Calculated properties

formula	space group	case	functional	result
La2Ti4O11 (001)	C2/c, no. 15	terminated by 2 O, with LaTiO beneath	r²SCAN	E_surf 0.94 J m-2
Mn5Si3-type Y5Si3	-	neutral Si monovacancy (V_Si), silicon-rich environment	r²SCAN	E_f 3.16 eV
LSO (lutetium orthosilicate)	-	(10-1) slab, O-terminated, with O and Lu beneath, from the bulk band edges	r²SCAN	ionization energy 7.44 eV
BeZnSn2As4	I-4, no. 82	Li-on-Zn substitution (Li_Zn), under the most favorable growth conditions for the defect	r²SCAN with HSE06 band edges	formation energy in the 0 charge state with the Fermi level at the valence band maximum 0.79 eV; formation energy in the -1 charge state with the Fermi level at the valence band maximum 0.81 eV